With r²SCAN, we obtain for monoclinic ZrO2 (space group P21/c) an electronic permittivity of 4.85, a lowest optical vibration of 102 cm⁻¹ and a highest vibration at Γ, with the longitudinal shift of 806 cm⁻¹. As measured, ZrO2 (phase not stated) has an electronic permittivity of 4.8 (from refractive index squared).

Calculations on Sr₂Ni(SeO₃)₃ (space group No. 2) with r²SCAN+U yield a shear modulus of 25 GPa and a Young's modulus of 64 GPa.

Calculations on LiZrS₂ (space group No. 166) with r²SCAN+rVV10 yield a spin polarisation of the current, negative for the minority spin of 0.00 %, a root-mean-square Fermi velocity of 6.05 10⁵ m/s, a lowest plasma frequency of any direction of 1.79 eV, a resistivity times mean free path of 16.2 10⁻¹⁶ Ω m², a resistivity times mean free path, along the best axis of 11.5 10⁻¹⁶ Ω m² and a resistivity times mean free path, along the worst axis of 89.5 10⁻¹⁶ Ω m².

Calculations on FePd₇ (space group No. 139) with r²SCAN yield a formation energy of -0.11 eV/atom.